Crystal & Symmetry & Case & Theory & Remark & Surface energy [J/m^2] \\
\hline
monoclinic thallium copper selenide (TlCu$_3$Se$_2$) & C2/m & (100) surface plane, 13.8 Å film & LDA & doubtful: it includes the strain energy of another functional's geometry & 0.64 \\
rhombohedral nickel tin antimonide (NiSnSb) & R-3m & (0001) surface plane, 14.1 Å film & PBEsol & - & 0.56 \\
tetragonal barium nickel gold phosphide (BaNiAuP) & P4/nmm & (101) surface plane, 7.3 Å film & PBEsol & - & 0.86 \\
tetragonal KHBr$_2$(100) slab & I4/mcm & 7.3 Å film & SCAN & doubtful: it includes the strain energy of another functional's geometry & 0.10 \\
tetragonal LaRuAsO(100) slab & P4/nmm & 8.2 Å film & r2SCAN & - & 1.45 \\
ZrCoBC & P4/nmm & (100) surface, 5.0 Å film & HSE06 & doubtful: it includes the strain energy of another functional's geometry & 3.15 \\
rhombohedral GaAl$_2$B$_2$As$_5$(11-20) slab & R3m & 7.5 Å film & r2SCAN & - & 0.60 \\
hexagonal TaMo$_2$CN$_2$(11-20) slab & P-6m2 & 8.7 Å film & r2SCAN & - & 3.05 \\
tetragonal Mg$_3$La$_4$Y intermetallic & P4/mmm & (110) surface plane, 8.2 Å film & PBEsol & - & 0.88 \\
tetragonal CaPb intermetallic & P4/mmm & (110) surface plane, 20.1 Å film & r2SCAN+SOC & doubtful: it includes the strain energy of another functional's geometry & 0.48 \\
NbIr & P21/m & (001) surface, 9.8 Å film & r2SCAN & doubtful: it includes the strain energy of another functional's geometry & 2.28 \\
Sn5Se5S & C2/m & (100) surface, 12.2 Å film & r2SCAN-L & doubtful: it includes the strain energy of another functional's geometry & 0.41 \\
monoclinic beryllium mercury zinc selenide (Be$_2$HgZnSe$_4$) & Cm & (010) surface plane, 7.7 Å film & PBEsol & - & 0.27 \\
trigonal Sc$_2$Pd$_3$Al intermetallic & P-3m1 & (10-10) surface plane, 3.9 Å film & r2SCAN & - & 1.54 \\
orthorhombic CoGa$_2$Al$_6$ intermetallic & Immm & (110) surface plane, 13.5 Å film & MACE-MPA-0 (machine-learned potential) & - & 0.95 \\
monoclinic CdSbSe$_2$I(110) slab & C2/m & 7.9 Å film & HSE06 & - & 0.10 \\
cubic TaRuFeAl intermetallic & F-43m & (110) surface plane, 8.5 Å film & r2SCAN & - & 2.79 \\
Ta4WRu & P4/mmm & (110) surface, 6.8 Å film & HSE06 & doubtful: it includes the strain energy of another functional's geometry & 3.15 \\
hexagonal CaYPd$_4$Al$_2$ intermetallic & P-6m2 & (11-20) surface plane, 4.3 Å film & HSE12s & doubtful: it includes the strain energy of another functional's geometry & 1.18 \\
CaTiF6 & Fm-3m & (001) surface, 16.5 Å film & LDA & - & 0.39 \\
rhombohedral Ga$_4$BAs$_3$Sb$_2$(11-20) slab & R3m & 6.0 Å film & r2SCAN & - & 0.68 \\
LaAu4AgGa2 & R-3m & (11-20) surface, 4.4 Å film & PET-OMAD-S (machine-learned potential) & - & 0.79 \\
orthorhombic zirconium gold carbide (Zr$_2$AuC) & Cmcm & (100) surface plane, 4.9 Å film & HSE06 & doubtful: it includes the strain energy of another functional's geometry & 2.33 \\
tetragonal yttrium manganese palladium silicide (YMnPdSi$_2$) & I-4m2 & (100) surface plane, 4.0 Å film & HSE06 & doubtful: it includes the strain energy of another functional's geometry & 0.92 \\